We ran r2SCAN+rVV10 on the AlGaN2(100) [Pmc21] [wurtzite (11-20)]/AlP(110) [F-43m] interface and found that its ideal work of separation is 1.62 J/m², its smallest cross-interface atomic separation is 1.79 Å and its interface dipole Δ is -0.730 eV. When SrHCl(001) [P4/nmm] on a Cu2O(110) [Pn-3m] substrate is calculated with r2SCAN+rVV10 with HSE06 band edges, the valence band offset (film relative to the substrate) is -1.70 eV and the conduction band offset (film relative to the substrate) is 1.39 eV. When P4/mmm NbRu(111) on Im-3m W(111), fit 4 is calculated with r2SCAN+rVV10, the ideal work of separation is 6.77 J/m², the smallest cross-interface atomic separation is 2.74 Å and the contact potential difference is -1.21 eV. We ran r2SCAN+rVV10 on the ZnSnSb2(110) [I-42d]/ScPdSb(110) [F-43m] interface and found that its ideal work of separation is 1.83 J/m², its smallest cross-interface atomic separation is 2.68 Å and its interface dipole Δ is 0.200 eV. When AgHf on amorphous ZrO2 is calculated with r2SCAN with HSE06 band edges (remark: a learned potential made the glass; doubtful), the Schottky barrier Φp is 4.21 eV. When La2Ir2Si (C2/c, No. 15) is calculated with r²SCAN, the K0 is 110 GPa. When Cd2Ge2AsP3 (C2) is calculated with r²SCAN, the E_form is -0.16 eV per atom. When Ta3Hf on top of a-ZrO2 is calculated with r2SCAN with HSE06 band edges (remark: a learned potential made the glass; doubtful), the Schottky barrier Φp is 4.04 eV.